Computed values

## bare Mo(110) versus amorphous SiO2 with 4.1 OH per nm², initial uptake of MoOCl4 after the inhibitor aniline (100 Pa; a layer with a one-molecule gap in each cell wherever it stays), precursor at 10 Pa
transition-state theory on optB88-vdW//r²SCAN+rVV10 (no better than guessing on published processes) results
remark: r2SCAN+rVV10 missed its lab check on sticking probabilities; first steps on ideal surfaces, not a film's selectivity; one patch of a glass that a learned potential made; the slab has a lower form; this approach missed its lab check on selectivity; uptake on Mo(110) may be too high
log10 of the uptake rate on Mo(110) over that on SiO2 (250 °C): 1.1
log10 of the uptake rate on Mo(110) over that on SiO2 (400 °C): 1.9
log10 of the uptake rate on Mo(110) over that on SiO2 (550 °C): 2.4